## theta-Al₂O₃, -3% biaxial strain in the (001) plane
PBEsol results
largest Al–ligand distance in the first coordination shell: 1.947 Å
(001) out-of-plane strain: 2.051 %

## ordered Ga₁.₅Al₀.₅O₃ (Cm), -2% uniaxial strain along [010]
PBEsol results
largest Al–ligand distance in the first coordination shell: 1.810 Å
avg. transverse strain ε_T: 0.570 %

## Co3Al5 (Pm), -1% biaxial strain in the (001) plane
PBEsol results
largest Al–ligand distance in the first coordination shell: 2.898 Å
(001) out-of-plane strain: 0.706 %

## AlBN₂ (Pmc2₁), +1% uniaxial strain along [100]
PBEsol results
largest Al–ligand distance in the first coordination shell: 1.892 Å
avg. transverse strain ε_T: -0.161 %

## Ga5AlSb6 (C222)
PBE results
largest Al–ligand distance in the first coordination shell: 2.697 Å

## ordered In₀.₂₅Ga₀.₂₅Al₀.₅N (Cm), -2% biaxial strain in the (001) plane
PBEsol results
largest Al–ligand distance in the first coordination shell: 1.979 Å
(001) out-of-plane strain: 1.596 %

## Y6InAlN8 (C2/m), -0.75% uniaxial strain along [100]
PBEsol results
largest Al–ligand distance in the first coordination shell: 2.261 Å
avg. transverse strain ε_T: 0.164 %

## ScAlO3 (C2/m), -0.75% biaxial strain in the (001) plane
PBE results
largest Al–ligand distance in the first coordination shell: 2.133 Å
(001) out-of-plane strain: 0.547 %